PBEsol run on Rh3Ga(111) surface (space group Pm-3m, #221), 13.1 Å thick film finished: density of states within about 0.2 eV of the Fermi energy = 1.300 states/eV per atom
r2SCAN run on Hf2Co4Ga3 (space group C2/m), (001) surface, 7.8 Å film (remark: doubtful: the cells may be in different spin or electronic states, so their differences needn't come from the stated change) finished: density of states within about 0.2 eV of the Fermi energy = 0.473 states/eV per atom, spin polarisation in the vicinity of the Fermi level = -70.29 %
HSE06 run on MgAuZn2(100) surface (space group I4/mmm, #139), 8.1 Å thick film (remark: doubtful) finished: density of states within about 0.2 eV of the Fermi energy = 0.273 states/eV per atom
PBEsol run on ordered NiGe0.5Si0.5(010) surface (space group Pmc21, #26), 11.3 Å thick film finished: density of states within about 0.2 eV of the Fermi energy = 0.488 states/eV per atom
LDA run on V3Mo2 (space group R-3m), (11-20) surface, 8.5 Å film finished: density of states within about 0.2 eV of the Fermi energy = 1.132 states/eV per atom
rev-vdW-DF2 run on SrCa2Zn2(100) surface (space group Cmmm, #65), 6.6 Å thick film (remark: doubtful) finished: density of states within about 0.2 eV of the Fermi energy = 0.856 states/eV per atom
PBEsol run on Pt2In3, (0001) slab, with a thickness of about 11 Å finished: density of states within about 0.2 eV of the Fermi energy = 0.336 states/eV per atom
PBEsol run on La4AsTe3(10-10) surface (space group R-3m, #166), 5.1 Å thick film finished: density of states within about 0.2 eV of the Fermi energy = 0.646 states/eV per atom
r2SCAN run on Pd2Au2Cu (space group C2/m, #12) finished: density of states within about 0.2 eV of the Fermi energy = 0.316 states/eV per atom
r2SCAN run on Mn3Fe5 (space group R-3m, #166) (remark: not the ground state; doubtful) finished: density of states within about 0.2 eV of the Fermi energy = 1.529 states/eV per atom
PBEsol run on Ca2LaY(110) surface (space group P4mm, #99), 5.3 Å thick film (remark: doubtful) finished: density of states within about 0.2 eV of the Fermi energy = 1.691 states/eV per atom
PBEsol run on Ti5Si(100) surface (space group Cmmm, #65), 7.8 Å thick film finished: density of states within about 0.2 eV of the Fermi energy = 1.428 states/eV per atom
PBEsol run on Pd8AuIn2 (space group Immm), (001) surface, 12.0 Å film finished: density of states within about 0.2 eV of the Fermi energy = 0.785 states/eV per atom
PBEsol run on TiPdAu(110) surface (space group I4mm, #107), 9.4 Å thick film finished: density of states within about 0.2 eV of the Fermi energy = 0.710 states/eV per atom
vdW-DF2 run on Au5Ag6Cu(001) surface (space group Immm, #71), 18.1 Å thick film finished: density of states within about 0.2 eV of the Fermi energy = 0.280 states/eV per atom
HSE06 run on Mg2La3In(110) surface (space group P4/mmm, #123), 5.5 Å thick film finished: density of states within about 0.2 eV of the Fermi energy = 0.942 states/eV per atom
r2SCAN run on ZrNbRu2 (space group Fm-3m), (110) surface, 6.7 Å film (remark: doubtful) finished: density of states within about 0.2 eV of the Fermi energy = 0.722 states/eV per atom
r²SCAN+D3(BJ)-ATM run on CrB-type NbB(100) surface, 6.6 Å thick film finished: density of states within about 0.2 eV of the Fermi energy = 0.639 states/eV per atom
PBEsol run on Fe2ZrSi2 (space group I4/mmm), (100) surface, 3.8 Å film finished: density of states within about 0.2 eV of the Fermi energy = 0.878 states/eV per atom, spin polarisation in the vicinity of the Fermi level = -19.22 %, largest on-site spin moment = 1.417 μ_B
r2SCAN run on MoRu3Ni2 (space group Amm2), (010) surface, 8.0 Å film finished: density of states within about 0.2 eV of the Fermi energy = 1.200 states/eV per atom
LDA run on Ag4ZnIn2(001) surface (space group C2/m, #12), 14.6 Å thick film (remark: doubtful) finished: density of states within about 0.2 eV of the Fermi energy = 0.346 states/eV per atom
WC run on Pd6Zn2B (space group Fm-3m, #225) finished: density of states within about 0.2 eV of the Fermi energy = 0.424 states/eV per atom
r2SCAN run on Zr2PS2 (space group R-3m), sheet, 1 layer finished: density of states within about 0.2 eV of the Fermi energy = 0.368 states/eV per atom
HSE06 run on Mg4Ag3Ge(11-20) surface (space group R-3m, #166), 7.0 Å thick film (remark: doubtful) finished: density of states within about 0.2 eV of the Fermi energy = 0.229 states/eV per atom
HSE06 run on EuCdSn(10-10) surface (space group P63mc, #186), 8.5 Å thick film (remark: doubtful) finished: density of states within about 0.2 eV of the Fermi energy = 0.388 states/eV per atom
r²SCAN+D3(BJ)-ATM+SOC run on Nb3W4Mo(110) surface (space group P4mm, #99), 4.5 Å thick film finished: density of states within about 0.2 eV of the Fermi energy = 1.196 states/eV per atom
r2SCAN run on Pt5Pd4 (space group Immm), (010) surface, 8.3 Å film finished: density of states within about 0.2 eV of the Fermi energy = 2.032 states/eV per atom
PBEsol run on Ta2Se3 (space group P21/m), (010) surface, 8.4 Å film finished: density of states within about 0.2 eV of the Fermi energy = 0.486 states/eV per atom
PBEsol run on CaZn2GaSi, (100) slab, ca. 8 Å thick, in the ordered crystal's own setting, outermost Ca sites occupied by La (remark: doubtful) finished: density of states within about 0.2 eV of the Fermi energy = 0.248 states/eV per atom
r2SCAN run on Mn2FePtNi2 (space group P4mm, #99) finished: density of states within about 0.2 eV of the Fermi energy = 0.509 states/eV per atom, spin polarisation in the vicinity of the Fermi level = -44.65 %, largest on-site spin moment = 3.943 μ_B
HSE06+D3(BJ) run on WSeTe (space group C2/m, #12), nanosheet, 4 layers thick finished: density of states within about 0.2 eV of the Fermi energy = 0.180 states/eV per atom
HSE06 run on La2AsSe(110) surface (space group P4/mmm, #123), 6.1 Å thick film finished: density of states within about 0.2 eV of the Fermi energy = 0.398 states/eV per atom